First-principles data

* CuAu-ordered GaInSb2: MS2 (remark: doubtful: it includes the strain energy of another functional's geometry) mixing energy relative to InSb and GaSb in the F-43m structure 15.91 meV per atom
* O2Si, (001) slab, thickness t ≈ 7 Å: PBE+D3 electron affinity (EA) 4.5 eV